* MgTiNi4 (space group F-43m): MACE-MPA-0 (machine-learned potential) longitudinal speed of sound in a polycrystal 6.080 km/s, transverse speed of sound in a polycrystal 3.205 km/s, elastic Debye temperature 456.8 K
* CsAuZnTeSe (space group C2/m): DFT (PBEsol) longitudinal speed of sound in a polycrystal 2.195 km/s, transverse speed of sound in a polycrystal 1.117 km/s, elastic Debye temperature 118.7 K
* Sn3InN (space group Pm-3m): MACE-MPA-0 (machine-learned potential) longitudinal speed of sound in a polycrystal 2.422 km/s, transverse speed of sound in a polycrystal 0.585 km/s, elastic Debye temperature 68.88 K
* LiBa2TiO6 (space group Fm-3m): MACE-MPA-0 (machine-learned potential) longitudinal speed of sound in a polycrystal 4.466 km/s, transverse speed of sound in a polycrystal 2.052 km/s, elastic Debye temperature 286.9 K
* CoGeSi (space group P2_1/m): DFT (PBEsol) longitudinal speed of sound in a polycrystal 6.199 km/s, transverse speed of sound in a polycrystal 3.393 km/s, elastic Debye temperature 474.8 K
* MgHf3N (space group Pm-3m): PET-OMAD-S (machine-learned potential) longitudinal speed of sound in a polycrystal 4.460 km/s, transverse speed of sound in a polycrystal 2.417 km/s, elastic Debye temperature 310.4 K
* HfMoSi (space group Fmmm): DFT (PBEsol) longitudinal speed of sound in a polycrystal 5.683 km/s, transverse speed of sound in a polycrystal 3.261 km/s, elastic Debye temperature 429.1 K
* Hf3TaCN3 (space group Pm-3m): SevenNet-l3i5 (machine-learned potential) longitudinal speed of sound in a polycrystal 5.715 km/s, transverse speed of sound in a polycrystal 3.048 km/s, elastic Debye temperature 448.1 K
* Hf2MnPd (space group Fm-3m): PET-OMat-S (machine-learned potential) longitudinal speed of sound in a polycrystal 4.146 km/s, transverse speed of sound in a polycrystal 1.949 km/s, elastic Debye temperature 254.2 K
* Mg4SnGe3N8 (space group P1): DFT (PBEsol) longitudinal speed of sound in a polycrystal 7.354 km/s, transverse speed of sound in a polycrystal 4.086 km/s, elastic Debye temperature 586.8 K
* MoCuAl2 (space group P4/mmm): DFT (PBEsol) longitudinal speed of sound in a polycrystal 6.451 km/s, transverse speed of sound in a polycrystal 3.503 km/s, elastic Debye temperature 485.2 K
* La2HfZn3In6 (space group C2/m): DFT (PBEsol) longitudinal speed of sound in a polycrystal 3.848 km/s, transverse speed of sound in a polycrystal 2.198 km/s, elastic Debye temperature 257.5 K
* Ti2Ni2Si (space group Immm): DFT (PBEsol) longitudinal speed of sound in a polycrystal 6.583 km/s, transverse speed of sound in a polycrystal 3.166 km/s, elastic Debye temperature 448.2 K
* PdPt2Te6 (space group R-3): DFT (PBEsol) longitudinal speed of sound in a polycrystal 3.468 km/s, transverse speed of sound in a polycrystal 1.934 km/s, elastic Debye temperature 221.8 K
* Sc2InAlGaN5 (space group Cm): DFT (PBEsol) longitudinal speed of sound in a polycrystal 7.904 km/s, transverse speed of sound in a polycrystal 4.559 km/s, elastic Debye temperature 686.6 K
* Li2YScSe2S2 (space group P2/m): DFT (PBEsol) longitudinal speed of sound in a polycrystal 4.938 km/s, transverse speed of sound in a polycrystal 2.912 km/s, elastic Debye temperature 355.2 K
* ScCo2Pb (space group Fm-3m): HSE03 (remark: doubtful) longitudinal speed of sound in a polycrystal 4.066 km/s, transverse speed of sound in a polycrystal 2.306 km/s, elastic Debye temperature 295.8 K
* YMgLaAg (space group F-43m): PET-MAD-S 1.6 (machine-learned potential) longitudinal speed of sound in a polycrystal 3.539 km/s, transverse speed of sound in a polycrystal 1.835 km/s, elastic Debye temperature 202.9 K
* Nb3CN2 (space group Cm): DFT (PBEsol) longitudinal speed of sound in a polycrystal 8.420 km/s, transverse speed of sound in a polycrystal 4.870 km/s, elastic Debye temperature 727.2 K
* La2YRh3C6 (space group C2): DFT (PBEsol) (remark: doubtful: it relaxed to a cell whose proportions differ from the given one's by over 8%) longitudinal speed of sound in a polycrystal 5.816 km/s, transverse speed of sound in a polycrystal 3.120 km/s, elastic Debye temperature 429.7 K
* AuPbBi (space group F-43m): MACE-MPA-0 (machine-learned potential) longitudinal speed of sound in a polycrystal 2.364 km/s, transverse speed of sound in a polycrystal 0.914 km/s, elastic Debye temperature 99.77 K
* Ca2PdPtN2 (space group Pmmm): DFT (PBEsol) longitudinal speed of sound in a polycrystal 5.079 km/s, transverse speed of sound in a polycrystal 2.703 km/s, elastic Debye temperature 354.2 K
* Al3As2Sb (space group Pmn2_1): DFT (PBEsol) longitudinal speed of sound in a polycrystal 5.335 km/s, transverse speed of sound in a polycrystal 3.000 km/s, elastic Debye temperature 340.8 K
* HgMg3Te2Se2 (space group Amm2): DFT (LDA) longitudinal speed of sound in a polycrystal 3.603 km/s, transverse speed of sound in a polycrystal 1.672 km/s, elastic Debye temperature 182.4 K
* Mg2Sc6CO (space group Fm-3m): SevenNet-0 (machine-learned potential) longitudinal speed of sound in a polycrystal 6.847 km/s, transverse speed of sound in a polycrystal 3.137 km/s, elastic Debye temperature 398.7 K
* Pt2Ni2CuRu3 (space group Fmmm): DFT (PBEsol) longitudinal speed of sound in a polycrystal 5.578 km/s, transverse speed of sound in a polycrystal 2.925 km/s, elastic Debye temperature 415.3 K
* Ba2ZrTiS6 (space group Fm-3m): DFT (PBEsol) longitudinal speed of sound in a polycrystal 5.526 km/s, transverse speed of sound in a polycrystal 3.037 km/s, elastic Debye temperature 354.3 K
* HfZrSi4C6 (space group Cm): DFT (PBEsol) longitudinal speed of sound in a polycrystal 7.214 km/s, transverse speed of sound in a polycrystal 3.470 km/s, elastic Debye temperature 507.5 K
* Ru4NiRh3P4 (space group P-43m): hybrid DFT (HSE06) longitudinal speed of sound in a polycrystal 6.160 km/s, transverse speed of sound in a polycrystal 2.648 km/s, elastic Debye temperature 374.6 K
* VWGe2Si2 (space group C2/m): DFT (PBEsol) longitudinal speed of sound in a polycrystal 6.681 km/s, transverse speed of sound in a polycrystal 4.169 km/s, elastic Debye temperature 571.1 K
* LaYRu2Co2B4 (space group C222): DFT (PBEsol) longitudinal speed of sound in a polycrystal 5.693 km/s, transverse speed of sound in a polycrystal 3.257 km/s, elastic Debye temperature 452.3 K
* Ni3WB4 (space group Cm): DFT (PBEsol) longitudinal speed of sound in a polycrystal 6.569 km/s, transverse speed of sound in a polycrystal 3.167 km/s, elastic Debye temperature 516.1 K